DFT results

formula, space group, functional, result
rhombohedral Rb₂K₂HgP₂, "R3̄m, rhombohedral", r2SCAN+rVV10, mean Bader basin volume (Rb) 32.7 Å³; mean Bader basin volume (K) 25.8 Å³; mean Bader basin volume (Hg) 42.7 Å³; mean Bader basin volume (P) 46.9 Å³
Y2SeBr2, R-3m, r2SCAN+rVV10, mean Bader basin volume (Y) 16.2 Å³; mean Bader basin volume (Se) 30.5 Å³; mean Bader basin volume (Br) 37.1 Å³
trigonal Ac₂O₂(CN₂), "P3̄m1, trigonal", r²SCAN, mean Bader basin volume (Ac) 23.2 Å³; mean Bader basin volume (C) 8.6 Å³; mean Bader basin volume (O) 16.1 Å³; mean Bader basin volume (N) 20.1 Å³
trigonal TiTaN, "P3m1, trigonal", r²SCAN, mean Bader basin volume (Ti) 9.9 Å³; mean Bader basin volume (Ta) 17.9 Å³; mean Bader basin volume (N) 10.6 Å³
triclinic C₁₃H₉NO₅, "P1̄, triclinic", r2SCAN+rVV10, mean Bader basin volume (C) 8.9 Å³; mean Bader basin volume (H) 6.0 Å³; mean Bader basin volume (O) 17.0 Å³; mean Bader basin volume (N) 11.3 Å³
monoclinic Hf₂ZrNiPd₃As₄, "Pm, monoclinic", r²SCAN, mean Bader basin volume (Hf) 13.8 Å³; mean Bader basin volume (Zr) 13.7 Å³; mean Bader basin volume (Ni) 13.5 Å³; mean Bader basin volume (Pd) 18.3 Å³; mean Bader basin volume (As) 20.9 Å³
La3YBi5, P63/mcm, r2SCAN+rVV10, mean Bader basin volume (La) 24.4 Å³; mean Bader basin volume (Y) 16.8 Å³; mean Bader basin volume (Bi) 38.4 Å³
tetragonal Y₃RhCu₂, "P4/mmm, tetragonal", r²SCAN, mean Bader basin volume (Y) 15.9 Å³; mean Bader basin volume (Rh) 26.7 Å³; mean Bader basin volume (Cu) 24.4 Å³
PbGe(BO3)2, R-3, r²SCAN, mean Bader basin volume (Pb) 20.8 Å³; mean Bader basin volume (Ge) 5.9 Å³; mean Bader basin volume (B) 1.6 Å³; mean Bader basin volume (O) 13.4 Å³
tetragonal SrPt₂Ga₂, "I4/mmm, tetragonal", r²SCAN, mean Bader basin volume (Sr) 17.9 Å³; mean Bader basin volume (Pt) 23.1 Å³; mean Bader basin volume (Ga) 16.6 Å³
K3Ca2TaO6, C2/m, r²SCAN, mean Bader basin volume (K) 18.0 Å³; mean Bader basin volume (Ca) 11.8 Å³; mean Bader basin volume (Ta) 9.3 Å³; mean Bader basin volume (O) 15.4 Å³
ScRhAs, Pnma, r²SCAN, mean Bader basin volume (Sc) 10.8 Å³; mean Bader basin volume (Rh) 19.0 Å³; mean Bader basin volume (As) 19.4 Å³
monoclinic Cs₂TlPaBr₈, "P2/m, monoclinic", r2SCAN+rVV10, mean Bader basin volume (Cs) 40.1 Å³; mean Bader basin volume (Tl) 34.4 Å³; mean Bader basin volume (Pa) 19.0 Å³; mean Bader basin volume (Br) 42.7 Å³
rhombohedral Nb₃Mo₄, "R3̄, rhombohedral", r²SCAN, mean Bader basin volume (Nb) 14.9 Å³; mean Bader basin volume (Mo) 17.7 Å³
monoclinic SnSb₂F₈, "C2/m, monoclinic", r2SCAN+rVV10, mean Bader basin volume (Sn) 22.4 Å³; mean Bader basin volume (Sb) 17.9 Å³; mean Bader basin volume (F) 15.2 Å³
TiMnSi, P-62m, r²SCAN, mean Bader basin volume (Ti) 10.6 Å³; mean Bader basin volume (Mn) 13.3 Å³; mean Bader basin volume (Si) 19.0 Å³
tetragonal YbFeNiGe₂, "I4̄m2, tetragonal", r²SCAN, mean Bader basin volume (Yb) 15.7 Å³; mean Bader basin volume (Fe) 13.2 Å³; mean Bader basin volume (Ni) 14.3 Å³; mean Bader basin volume (Ge) 19.2 Å³
monoclinic PtGa₂I₄Cl₄, "C2/m, monoclinic", r2SCAN+rVV10, mean Bader basin volume (Pt) 23.9 Å³; mean Bader basin volume (Ga) 13.0 Å³; mean Bader basin volume (I) 42.2 Å³; mean Bader basin volume (Cl) 34.3 Å³
Mg6PdAu2, P-3m1, r²SCAN, mean Bader basin volume (Mg) 7.1 Å³; mean Bader basin volume (Pd) 29.7 Å³; mean Bader basin volume (Au) 45.7 Å³
monoclinic C₁₀H₁₂N₂, "P2₁/c, monoclinic", r2SCAN+rVV10, mean Bader basin volume (C) 10.4 Å³; mean Bader basin volume (H) 5.8 Å³; mean Bader basin volume (N) 13.4 Å³
Ba3SrAu2, C2/m, r2SCAN+rVV10, mean Bader basin volume (Ba) 45.1 Å³; mean Bader basin volume (Sr) 40.9 Å³; mean Bader basin volume (Au) 50.4 Å³
tetragonal Y₅CuTe₄, "I4/m, tetragonal", r2SCAN+rVV10, mean Bader basin volume (Y) 17.3 Å³; mean Bader basin volume (Cu) 33.9 Å³; mean Bader basin volume (Te) 40.0 Å³
Li2PaUO6, R-3, r²SCAN, mean Bader basin volume (Li) 3.3 Å³; mean Bader basin volume (Pa) 15.8 Å³; mean Bader basin volume (U) 15.4 Å³; mean Bader basin volume (O) 15.4 Å³
tetragonal CoPt₄, "I4/mmm, tetragonal", r²SCAN, mean Bader basin volume (Co) 9.7 Å³; mean Bader basin volume (Pt) 15.7 Å³
orthorhombic rubidium hydrogen selenate (RbHSeO₄), "P2₁2₁2₁, orthorhombic", r²SCAN, mean Bader basin volume (Rb) 26.6 Å³; mean Bader basin volume (H) 1.3 Å³; mean Bader basin volume (Se) 8.8 Å³; mean Bader basin volume (O) 18.1 Å³
Sc2InC, R-3m, r²SCAN, mean Bader basin volume (Sc) 11.2 Å³; mean Bader basin volume (In) 33.6 Å³; mean Bader basin volume (C) 18.0 Å³
triclinic C₁₅H₁₅MnN₄O₅, "P1̄, triclinic", r2SCAN+rVV10, mean Bader basin volume (Mn) 7.9 Å³; mean Bader basin volume (C) 9.2 Å³; mean Bader basin volume (O) 18.1 Å³; mean Bader basin volume (N) 10.6 Å³; mean Bader basin volume (H) 6.3 Å³
La3Au, Pnma, r²SCAN, mean Bader basin volume (La) 33.0 Å³; mean Bader basin volume (Au) 36.3 Å³
Sr2Pd3Sn5, Ibam, r²SCAN, mean Bader basin volume (Sr) 19.8 Å³; mean Bader basin volume (Pd) 24.0 Å³; mean Bader basin volume (Sn) 26.1 Å³
monoclinic BaAu₂GeSe₂S₂, "C2, monoclinic", r2SCAN+rVV10, mean Bader basin volume (Ba) 28.3 Å³; mean Bader basin volume (Au) 26.6 Å³; mean Bader basin volume (Ge) 14.0 Å³; mean Bader basin volume (Se) 29.6 Å³; mean Bader basin volume (S) 27.1 Å³
orthorhombic CaPtP, "Pmc2₁, orthorhombic", r²SCAN, mean Bader basin volume (Ca) 13.2 Å³; mean Bader basin volume (Pt) 24.9 Å³; mean Bader basin volume (P) 21.1 Å³
La2AgAl6Si4, R-3m, r²SCAN, mean Bader basin volume (La) 23.3 Å³; mean Bader basin volume (Ag) 34.0 Å³; mean Bader basin volume (Al) 9.3 Å³; mean Bader basin volume (Si) 34.1 Å³